DFT results

Sr4Au4In3Ag in P1; PET-OMAD-S (machine-learned potential); Voigt–Reuss–Hill shear modulus: 15.88 GPa; Hill Young's modulus EH: 43.24 GPa; highest zone-center phonon frequency of the computed cell: 145.8 cm^-1; mixing energy relative to SrAuAg and SrAuIn in the C2/m structure: 8.712 meV per atom; isotropic Poisson ratio (VRH): 0.362; longitudinal wave velocity of the polycrystalline aggregate: 2.910 km/s
Mg6In2C in P4/mmm; MACE-MPA-0 (machine-learned potential); Voigt–Reuss–Hill shear modulus: 26.10 GPa; Hill Young's modulus EH: 65.77 GPa; C11: 84.07 GPa; C12: 34.30 GPa; C13: 29.20 GPa; C33: 62.82 GPa
ordered AuGa0.5Al0.5O2 in P-6m2; PBEsol; Voigt–Reuss–Hill shear modulus: 66.67 GPa; Hill Young's modulus EH: 178.3 GPa; C11: 282.7 GPa; C12: 102.5 GPa; C13: 110.7 GPa; C33: 481.7 GPa
InPOS3 in P1; MACE-MPA-0 (machine-learned potential); Voigt–Reuss–Hill shear modulus: 10.08 GPa; Hill Young's modulus EH: 25.57 GPa; isotropic Poisson ratio (VRH): 0.268; longitudinal wave velocity of the polycrystalline aggregate: 3.282 km/s; transverse acoustic velocity vT in polycrystalline form: 1.849 km/s; elastic-constant Debye temperature TD: 211.7 K
ordered Cs0.5K0.5TlPb in P4mm; LDA; Voigt–Reuss–Hill shear modulus: 6.59 GPa; Hill Young's modulus EH: 17.51 GPa; C11: 27.08 GPa; C12: 11.59 GPa; C13: 13.67 GPa; C33: 21.98 GPa
ThCs2Cl4I2 in C2/m; PBEsol; Voigt–Reuss–Hill shear modulus: 3.86 GPa; Hill Young's modulus EH: 10.25 GPa; highest zone-center phonon frequency of the computed cell: 283.3 cm^-1; isotropic Poisson ratio (VRH): 0.329; longitudinal wave velocity of the polycrystalline aggregate: 1.870 km/s; transverse acoustic velocity vT in polycrystalline form: 0.945 km/s
SrCaMgAs2 in Cmc21; PET-OMat-S+D3(BJ) (machine-learned potential); Voigt–Reuss–Hill shear modulus: 31.24 GPa; Hill Young's modulus EH: 76.18 GPa; highest zone-center phonon frequency of the computed cell: 302.5 cm^-1; isotropic Poisson ratio (VRH): 0.219; longitudinal wave velocity of the polycrystalline aggregate: 4.715 km/s; transverse acoustic velocity vT in polycrystalline form: 2.827 km/s
MnGa12 intermetallic in Im-3; SevenNet-l3i5 (machine-learned potential); Voigt–Reuss–Hill shear modulus: 7.13 GPa; Hill Young's modulus EH: 20.41 GPa; C11: 57.70 GPa; C12: 45.92 GPa; C44: 8.10 GPa; isotropic Poisson ratio (VRH): 0.432
W2CuPt intermetallic in P4/mmm; PET-MAD-S 1.6 (machine-learned potential); Voigt–Reuss–Hill shear modulus: 67.62 GPa; Hill Young's modulus EH: 185.8 GPa; C11: 291.3 GPa; C12: 273.1 GPa; C13: 172.1 GPa; C33: 399.4 GPa
AcAgPH in P4/nmm; SevenNet-0 (machine-learned potential); Voigt–Reuss–Hill shear modulus: 29.60 GPa; Hill Young's modulus EH: 79.01 GPa; C11: 139.6 GPa; C12: 70.45 GPa; C13: 72.05 GPa; C33: 72.55 GPa
scandium zinc nitride (Sc3ZnN) in Pm-3m; PET-OMAD-S (machine-learned potential); Voigt–Reuss–Hill shear modulus: 73.01 GPa; Hill Young's modulus EH: 180.3 GPa; C11: 209.4 GPa; C12: 65.49 GPa; C44: 73.72 GPa; isotropic Poisson ratio (VRH): 0.235
ordered Cd0.25Mg0.75S0.75Se0.25 in Pmm2; WC; Voigt–Reuss–Hill shear modulus: 16.28 GPa; Hill Young's modulus EH: 44.59 GPa; isotropic Poisson ratio (VRH): 0.369; longitudinal wave velocity of the polycrystalline aggregate: 5.050 km/s; transverse acoustic velocity vT in polycrystalline form: 2.299 km/s
CGeSi4 in P3m1; PET-OMAD-S (machine-learned potential); Voigt–Reuss–Hill shear modulus: 55.03 GPa; Hill Young's modulus EH: 139.7 GPa; C11: 164.6 GPa; C12: 56.01 GPa; C13: 61.26 GPa; C33: 233.5 GPa
Y2SnN in R-3m; SevenNet-l3i5 (machine-learned potential); Voigt–Reuss–Hill shear modulus: 42.67 GPa; Hill Young's modulus EH: 112.6 GPa; C11: 145.1 GPa; C12: 68.36 GPa; C13: 82.58 GPa; C33: 193.2 GPa
tantalum titanium aluminum boride (TaTi2AlB8) in P6/mmm; PET-OMAD-S (machine-learned potential); Voigt–Reuss–Hill shear modulus: 161.4 GPa; Hill Young's modulus EH: 395.1 GPa; C11: 600.1 GPa; C12: 64.97 GPa; C13: 106.8 GPa; C33: 412.0 GPa
K3H3BrCl2I3 in P1; PBEsol; Voigt–Reuss–Hill shear modulus: 2.64 GPa; Hill Young's modulus EH: 6.95 GPa; highest zone-center phonon frequency of the computed cell: 1876 cm^-1; mixing energy relative to KHClI and KHBrI in the Pm structure: 0.085 meV per atom; isotropic Poisson ratio (VRH): 0.317; longitudinal wave velocity of the polycrystalline aggregate: 1.993 km/s
beryllium zinc sulfide (Be3Zn5S8) in P3m1; PET-OMat-S (machine-learned potential); Voigt–Reuss–Hill shear modulus: 38.93 GPa; Hill Young's modulus EH: 99.61 GPa; C11: 124.7 GPa; C12: 49.86 GPa; C13: 42.31 GPa; C33: 160.7 GPa
EuMg6In2 intermetallic in P4/mmm; PET-OMat-S (machine-learned potential); Voigt–Reuss–Hill shear modulus: 16.24 GPa; Hill Young's modulus EH: 42.08 GPa; C11: 46.12 GPa; C12: 26.52 GPa; C13: 28.20 GPa; C33: 50.82 GPa
ordered InP0.4Sb0.6 in I-4m2; PBEsol; Voigt–Reuss–Hill shear modulus: 23.45 GPa; Hill Young's modulus EH: 60.87 GPa; C11: 86.69 GPa; C12: 24.96 GPa; C13: 39.50 GPa; C33: 70.88 GPa
Ra2ZrSnO6 in Fm-3m; PET-MAD-S 1.6 (machine-learned potential); Voigt–Reuss–Hill shear modulus: 88.51 GPa; Hill Young's modulus EH: 220.1 GPa; C11: 265.8 GPa; C12: 81.35 GPa; C44: 86.14 GPa; isotropic Poisson ratio (VRH): 0.243
Hg2CdTe2Se in Cmc21; PET-OMAD-S (machine-learned potential); Voigt–Reuss–Hill shear modulus: 12.97 GPa; Hill Young's modulus EH: 35.43 GPa; highest zone-center phonon frequency of the computed cell: 179.7 cm^-1; isotropic Poisson ratio (VRH): 0.366; longitudinal wave velocity of the polycrystalline aggregate: 2.909 km/s; transverse acoustic velocity vT in polycrystalline form: 1.338 km/s
ordered Rb2Sn1.5Ge0.5SbBi in Cm; r²SCAN; Voigt–Reuss–Hill shear modulus: 13.70 GPa; Hill Young's modulus EH: 34.31 GPa; highest zone-center phonon frequency of the computed cell: 189.2 cm^-1; mixing energy relative to Rb2Sn2SbBi and Rb2Ge2SbBi in the P3m1 structure: 9.557 meV per atom; isotropic Poisson ratio (VRH): 0.252; longitudinal wave velocity of the polycrystalline aggregate: 2.850 km/s
TiGeO4 in Cmmm; r²SCAN; Voigt–Reuss–Hill shear modulus: 132.8 GPa; Hill Young's modulus EH: 336.5 GPa; isotropic Poisson ratio (VRH): 0.267; longitudinal wave velocity of the polycrystalline aggregate: 9.010 km/s; transverse acoustic velocity vT in polycrystalline form: 5.082 km/s
yttrium bismuth antimonide (Y4Bi3Sb) in Cmmm; PET-OMat-S (machine-learned potential); Voigt–Reuss–Hill shear modulus: 27.20 GPa; Hill Young's modulus EH: 69.40 GPa; isotropic Poisson ratio (VRH): 0.276; longitudinal wave velocity of the polycrystalline aggregate: 3.466 km/s; transverse acoustic velocity vT in polycrystalline form: 1.929 km/s; elastic-constant Debye temperature TD: 202.8 K
In2Ga2As3Sb in Amm2; HSE06; Voigt–Reuss–Hill shear modulus: 33.40 GPa; Hill Young's modulus EH: 84.09 GPa; isotropic Poisson ratio (VRH): 0.259; empirically predicted hardness HV: 5.043 GPa; longitudinal wave velocity of the polycrystalline aggregate: 4.333 km/s; transverse acoustic velocity vT in polycrystalline form: 2.472 km/s
Ca6Se4S in C2; PBEsol; Voigt–Reuss–Hill shear modulus: 30.64 GPa; Hill Young's modulus EH: 75.10 GPa; highest zone-center phonon frequency of the computed cell: 247.1 cm^-1; mixing energy relative to Ca6S5 and Ca6Se5 in the C2/m structure: 4.462 meV per atom; isotropic Poisson ratio (VRH): 0.226; longitudinal wave velocity of the polycrystalline aggregate: 5.082 km/s
TiB (titanium monoboride) in Cmcm; PET-OMAD-S (machine-learned potential); Voigt–Reuss–Hill shear modulus: 159.7 GPa; Hill Young's modulus EH: 372.5 GPa; isotropic Poisson ratio (VRH): 0.166; longitudinal wave velocity of the polycrystalline aggregate: 9.227 km/s; transverse acoustic velocity vT in polycrystalline form: 5.838 km/s; elastic-constant Debye temperature TD: 876.1 K; vs observed: TiB (Pnma): Young's modulus = 467 GPa, Debye temperature = 662 K (calorimetric, traces of TiB2, low-temperature specific heat)
platinum tin antimonide (Pt5SnSb) in P4/mmm; PET-OMat-S (machine-learned potential); Voigt–Reuss–Hill shear modulus: 50.62 GPa; Hill Young's modulus EH: 138.2 GPa; C11: 225.9 GPa; C12: 149.0 GPa; C13: 139.0 GPa; C33: 233.4 GPa
Sn6SiGe5 in Cm; PBEsol (remark: doubtful: it relaxed to a cell whose proportions differ from the given one's by over 8%); Voigt–Reuss–Hill shear modulus: 31.10 GPa; Hill Young's modulus EH: 78.20 GPa; highest zone-center phonon frequency of the computed cell: 361.0 cm^-1; mixing energy relative to SnGe and SnSi in the Imm2 structure: -0.798 meV per atom; isotropic Poisson ratio (VRH): 0.257; empirically predicted hardness HV: 4.695 GPa
Sr2AgAuO4 in C2/m; PBEsol; Voigt–Reuss–Hill shear modulus: 33.50 GPa; Hill Young's modulus EH: 89.59 GPa; isotropic Poisson ratio (VRH): 0.337; longitudinal wave velocity of the polycrystalline aggregate: 4.299 km/s; transverse acoustic velocity vT in polycrystalline form: 2.132 km/s
LaRa2SbO6 in R-3; PET-MAD-S 1.6 (machine-learned potential); Voigt–Reuss–Hill shear modulus: 51.32 GPa; Hill Young's modulus EH: 134.8 GPa; C11: 182.4 GPa; C12: 87.94 GPa; C13: 92.91 GPa; C33: 170.2 GPa
ordered Mg0.5Cd0.25Zn0.25S in P-4m2; PET-OMat-S+D3(BJ) (machine-learned potential); Voigt–Reuss–Hill shear modulus: 19.87 GPa; Hill Young's modulus EH: 53.91 GPa; C11: 95.86 GPa; C12: 36.31 GPa; C13: 55.20 GPa; C33: 78.11 GPa